First-principles data

Compound  Case  Method  Remark  Built-in potential Vbi (n-type Schottky barrier at the top electrode minus that at the bottom, at D = 0) [V]
(001)-oriented polar orthorhombic Hf₀.₅Zr₀.₅O₂ (space group Pca2_1) between short-circuited titanium-terminated TiN(111) electrodes  8 cation planes thick, ordered alloy, rock-salt TiN strained to fit the film, single domain, polarization counted from cubic fluorite, with Ge in place of all the outermost cations at its top interface  r2SCAN+rVV10  not checked against measurements; an interface reacted; such voltages were far off in lab checks, mostly with the wrong sign  1.51
a shorted capacitor of polar (Pca21) HfO2 (001) between W(110) electrodes  8 cation planes thick, bcc W strained to fit the film, abrupt single-domain model, polarization counted from cubic fluorite, with 1/2 O added for each outermost cation at its top interface  r2SCAN+rVV10  not checked against measurements; such voltages were far off in lab checks, mostly with the wrong sign  0.00
shorted FeCAP made of (111)-oriented Pca21 HfO₂ and Ru(0001) electrodes  6 cation planes thick, hcp Ru strained to fit the film, abrupt single-domain model, polarization counted from cubic fluorite, with 1/2 O removed and 1/2 F added for each outermost cation at its top interface  RPBE on r2SCAN+rVV10 geometries  not checked against measurements; such voltages were far off in lab checks, mostly with the wrong sign  -0.15
shorted capacitor of wurtzite Al0.67Sc0.33N (0001) on Pt(111) and under Hf-ended HfN(111)  8 cation planes thick, ordered alloy with zigzag chains of the rarer cation, fcc Pt and rock-salt HfN strained to fit the film, abrupt single-domain model  r2SCAN+rVV10  not checked against measurements; such voltages were far off in lab checks, mostly with the wrong sign  -1.33
a shorted capacitor of polar (Pca21) Hf0.5Zr0.5O2 (001) between W(110) electrodes  8 cation planes thick, ordered alloy, bcc W strained to fit the film, abrupt single-domain model, polarization counted from cubic fluorite, with Mg in place of all the outermost cations and 1 O removed for each outermost cation at its top interface  PBEsol on r2SCAN+rVV10 geometries  not checked against measurements; such voltages were far off in lab checks, mostly with the wrong sign  0.72
ferroelectric orthorhombic (Pca2_1) Hf₀.₅Zr₀.₅O₂(111) sandwiched between short-circuited Pt(111) electrodes  6 cation planes thick, ordered alloy, fcc Pt strained to fit the film, abrupt single-domain model, polarization counted from cubic fluorite, with 1/2 O removed for each outermost cation at its top interface  TASK on r2SCAN+rVV10 geometries  not checked against measurements; an electrode reconstructed; such voltages were far off in lab checks, mostly with the wrong sign  -0.29
tetragonal P4mm BaTiO₃(001) ferroelectric capacitor with Pt(001) electrodes under short-circuit boundary conditions  BaO-terminated, 17 cation planes thick, fcc Pt electrodes lattice-matched to the film, sharp monodomain model, top interface's terminal cations fully replaced by Pb  LDA on r2SCAN+rVV10 geometries  not checked against measurements; such voltages were far off in lab checks, mostly with the wrong sign  -0.15
a shorted capacitor of wurtzite Al0.67Sc0.33N (0001) between Mo(110) electrodes  8 cation planes thick, ordered alloy with zigzag chains of the rarer cation, bcc Mo strained to fit the film, abrupt single-domain model, with 1/3 H added for each outermost cation at its top interface  RPBE on r2SCAN+rVV10 geometries  not checked against measurements; such voltages were far off in lab checks, mostly with the wrong sign  0.00
a shorted capacitor of tetragonal (P4mm) PbTiO3 (001) between VN(001) electrodes  16 cation planes thick, ending in TiO2 below and PbO above, rock-salt VN strained to fit the film, abrupt single-domain model  LDA on r2SCAN+rVV10 geometries  not checked against measurements; the electrode is strained by up to 5.3%; sensitive to spin; carriers spilled into the film in r2SCAN+rVV10, so barriers and fields reflect a pinned band edge, not the interface; electrons in the film probably pin an interface's barrier; sensitive to the k-mesh; such voltages were far off in lab checks, mostly with the wrong sign  -0.03
a shorted capacitor of polar (Pca21) ZrO2 (001) between W(110) electrodes  8 cation planes thick, bcc W strained to fit the film, abrupt single-domain model, polarization counted from cubic fluorite, with 1/2 O removed for each outermost cation at its top interface  TASK on r2SCAN+rVV10 geometries  not checked against measurements; such voltages were far off in lab checks, mostly with the wrong sign  -0.37
shorted capacitor of wurtzite Al0.67Sc0.33N (0001) on Pt(111) and under Zr-ended ZrN(111)  8 cation planes thick, ordered alloy with zigzag chains of the rarer cation, fcc Pt and rock-salt ZrN strained to fit the film, abrupt single-domain model  TASK on r2SCAN+rVV10 geometries  not checked against measurements; such voltages were far off in lab checks, mostly with the wrong sign  -1.46
a shorted capacitor of polar (Pca21) Hf0.5Zr0.5O2 (111) between Rh(111) electrodes  6 cation planes thick, ordered alloy, fcc Rh strained to fit the film, abrupt single-domain model, polarization counted from cubic fluorite, with 1/2 O added for each outermost cation at its top interface  RPBE on r2SCAN+rVV10 geometries  not checked against measurements; such voltages were far off in lab checks, mostly with the wrong sign  0.45
shorted capacitor of polar (Pca21) Hf0.5Zr0.5O2 (001) on Ti-ended TiN(111) and under Nb-ended NbN(111)  8 cation planes thick, ordered alloy, rock-salt TiN and rock-salt NbN strained to fit the film, abrupt single-domain model, polarization counted from cubic fluorite  RPBE on r2SCAN+rVV10 geometries  not checked against measurements; an electrode reconstructed; a band edge may be pinned at the Fermi level; electrons in the film probably pin an interface's barrier; such voltages were far off in lab checks, mostly with the wrong sign  0.05
shorted FeCAP made of (001)-oriented Pca21 Hf₀.₅Zr₀.₅O₂ and Mo(110) electrodes  8 cation planes thick, ordered alloy, bcc Mo strained to fit the film, single domain, polarization counted from cubic fluorite, with Si in place of all the outermost cations at its top interface  r2SCAN+rVV10  not checked against measurements; an interface reacted; such voltages were far off in lab checks, mostly with the wrong sign  -0.16